Calculated properties

We ran r2SCAN on r2SCAN+rVV10 geometries on Ta-doped 2H-WSe2 (P63/mmc) with 4.17% of W sites substituted (6.7×10²⁰ cm⁻³) (bulk layered crystal, periodic array of neutral dopants, at the undoped r2SCAN+rVV10 lattice, no spin-orbit coupling) (remark: the same calculation in HSE06 missed its lab check; the sampled k-points may miss some valleys) and found that its hole optical effective mass (undoped host, same hole concentration, jellium background) is 0.860 m₀ and its unscreened plasma frequency ħω_p (undoped host, same hole density, compensating jellium) is 1.04 eV.

We ran TASK on r2SCAN+rVV10 geometries on Nb-doped 2H-WSe2 (P63/mmc) with 3.12% of W sites substituted (5.0×10²⁰ cm⁻³) (bulk layered crystal, periodic array of neutral dopants, at the undoped r2SCAN+rVV10 lattice, no spin-orbit coupling) (remark: the same calculation in HSE06 missed its lab check; the sampled k-points may miss some valleys) and found that its hole optical effective mass (undoped host, same hole concentration, jellium background) is 0.837 m₀ and its unscreened plasma frequency ħω_p (undoped host, same hole density, compensating jellium) is 0.911 eV.

When Si3Ge (P-4m2) with Bi on 2.08% of the Ge sites (2.5×10²⁰ cm⁻³) (ordered alloy, periodic array of neutral dopants, at the undoped r2SCAN lattice, no spin-orbit coupling) is calculated with TASK on r2SCAN geometries (remark: the same calculation in HSE06 missed its lab check), the electron effective mass from the plasma frequency (undoped host, rigid bands, same n) is 0.448 m₀ and the unscreened plasma energy of the undoped host in the rigid-band approximation at the same electron concentration is 0.880 eV.

When 4H-SiC (P63mc) with P on 0.781% of the C sites (3.8×10²⁰ cm⁻³) (periodic array of neutral dopants, site beside 4 Si (quasi-cubic), at the undoped r2SCAN lattice, site symmetry 3m, no spin-orbit coupling) is calculated with DFT-r2SCAN (remark: the same calculation in HSE06 missed its lab check; another form is close in energy, and other methods may prefer it), the electron effective mass from the plasma frequency (undoped host, rigid bands, same n) is 0.407 m₀ and the unscreened plasma energy of the undoped host in the rigid-band approximation at the same electron concentration is 1.13 eV.

When Si3Ge:P (host space group P-4m2, [P] = 7.5×10²⁰ cm⁻³, 6.25% of Ge sites) (ordered alloy, periodic array of neutral dopants, at the undoped r2SCAN lattice, no spin-orbit coupling) is calculated with DFT-r2SCAN (remark: the same calculation in HSE06 missed its lab check; the sampled k-points may miss some valleys), the m*e,opt of the undoped host at matched carrier density with jellium compensation is 0.444 m₀ and the unscreened plasma energy ħω_p of the undoped host at the same electron density in jellium is 1.53 eV.

When Sb-doped SiGe (F-43m, 8.7×10²⁰ cm⁻³, 3.7% of Si sites substituted) (ordered alloy, periodic array of neutral dopants, at the undoped r2SCAN lattice, no spin-orbit coupling) is calculated with HSE06 on r2SCAN geometries (remark: this method missed its lab check), the electron effective mass from the plasma frequency (undoped host, rigid bands, same n) is 0.368 m₀ and the unscreened plasma energy of the undoped host in the rigid-band approximation at the same electron concentration is 1.80 eV.

We ran LAK on r2SCAN geometries on Si3Ge (P-4m2) with As on 12.5% of the Ge sites (1.5×10²¹ cm⁻³) (ordered alloy, periodic array of neutral dopants, at the undoped r2SCAN lattice, no spin-orbit coupling) (remark: the same calculation in HSE06 missed its lab check; the sampled k-points may miss some valleys) and found that its m*e,opt of the undoped host at matched carrier density with jellium compensation is 0.473 m₀ and its unscreened plasma energy ħω_p of the undoped host at the same electron density in jellium is 2.10 eV.

When Si3Ge:Ga (P-4m2, [Ga] = 3.8×10²⁰ cm⁻³, 1.04% of Si sites) (ordered alloy, periodic array of neutral dopants, site beside 2 Si and 2 Ge, at the undoped r2SCAN lattice, site symmetry mm2, no spin-orbit coupling) is calculated with LAK on r2SCAN geometries (remark: the same calculation in HSE06 missed its lab check; another form is close in energy, and other methods may prefer it), the rigid-band optical mass of the undoped host at the same hole density is 0.340 m₀ and the unscreened intraband plasma energy ħω_p of the dopant-free host with the Fermi level rigidly shifted to the same hole density is 1.24 eV.

We ran HSE06 on r2SCAN geometries on Ga-doped 3C-SiC (F-43m) with 3.7% of the Si sites substituted (1.8×10²¹ cm⁻³) (periodic array of neutral dopants, at the undoped r2SCAN lattice, no spin-orbit coupling) (remark: this method missed its lab check) and found that its rigid-band optical mass of the undoped host at the same hole density is 0.690 m₀ and its unscreened intraband plasma energy ħω_p of the dopant-free host with the Fermi level rigidly shifted to the same hole density is 1.89 eV.

We ran TASK on r2SCAN+rVV10 geometries on 2H-MoS2 (P63/mmc) with 12.5% of the Mo atoms replaced by Re (2.3×10²¹ cm⁻³) (bulk layered crystal, periodic array of neutral dopants, at the undoped r2SCAN+rVV10 lattice, no spin-orbit coupling) (remark: the same calculation in HSE06 missed its lab check; the sampled k-points may miss some valleys) and found that its m*e,opt of the undoped host at matched carrier density with jellium compensation is 0.848 m₀ and its unscreened plasma energy ħω_p of the undoped host at the same electron density in jellium is 1.94 eV.

When Nb-doped 2H-WS2 (P63/mmc) with 2% of W sites substituted (3.7×10²⁰ cm⁻³) (bulk layered crystal, periodic array of neutral dopants, at the undoped r2SCAN+rVV10 lattice, no spin-orbit coupling) is calculated with LAK on r2SCAN+rVV10 geometries (remark: the same calculation in HSE06 missed its lab check), the rigid-band optical mass of the undoped host at the same hole density is 0.692 m₀ and the unscreened intraband plasma energy ħω_p of the dopant-free host with the Fermi level rigidly shifted to the same hole density is 0.856 eV.

We ran LAK on r2SCAN+rVV10 geometries on 2H-WSe2 (P63/mmc) with 6.25% of the Se atoms replaced by As (2.0×10²¹ cm⁻³) (bulk layered crystal, periodic array of neutral dopants, at the undoped r2SCAN+rVV10 lattice, no spin-orbit coupling) (remark: the same calculation in HSE06 missed its lab check; the sampled k-points may miss some valleys) and found that its hole optical effective mass (undoped host, same hole concentration, jellium background) is 0.886 m₀ and its unscreened plasma frequency ħω_p (undoped host, same hole density, compensating jellium) is 1.77 eV.

When 2H-WS2 (P63/mmc) with 6.25% of the S atoms replaced by Br (2.3×10²¹ cm⁻³) (bulk layered crystal, periodic array of neutral dopants, at the undoped r2SCAN+rVV10 lattice, no spin-orbit coupling) is calculated with LAK on r2SCAN+rVV10 geometries (remark: the same calculation in HSE06 missed its lab check), the electron effective mass from the plasma frequency (undoped host, rigid bands, same n) is 0.646 m₀ and the unscreened plasma energy of the undoped host in the rigid-band approximation at the same electron concentration is 2.22 eV.

We ran r2SCAN on r2SCAN+rVV10 geometries on Re-doped 2H-MoSe2 (P63/mmc) with 2% of Mo sites substituted (3.2×10²⁰ cm⁻³) (bulk layered crystal, periodic array of neutral dopants, at the undoped r2SCAN+rVV10 lattice, no spin-orbit coupling) (remark: the same calculation in HSE06 missed its lab check) and found that its electron effective mass from the plasma frequency (undoped host, rigid bands, same n) is 0.638 m₀ and its unscreened plasma energy of the undoped host in the rigid-band approximation at the same electron concentration is 0.835 eV.

We ran LAK on r2SCAN geometries on In-doped SiGe (F-43m, 7.3×10²⁰ cm⁻³, 3.12% of Ge sites substituted) (ordered alloy, periodic array of neutral dopants, at the undoped r2SCAN lattice, no spin-orbit coupling) (remark: the same calculation in HSE06 missed its lab check) and found that its rigid-band optical mass of the undoped host at the same hole density is 0.334 m₀ and its unscreened intraband plasma energy ħω_p of the dopant-free host with the Fermi level rigidly shifted to the same hole density is 1.74 eV.

When Si (Fd-3m) with Ga on 0.463% of the Si sites (2.3×10²⁰ cm⁻³) (periodic array of neutral dopants, at the undoped r2SCAN lattice, no spin-orbit coupling) is calculated with DFT-r2SCAN (remark: the same calculation in HSE06 missed its lab check), the rigid-band optical mass of the undoped host at the same hole density is 0.333 m₀ and the unscreened intraband plasma energy ħω_p of the dopant-free host with the Fermi level rigidly shifted to the same hole density is 0.975 eV.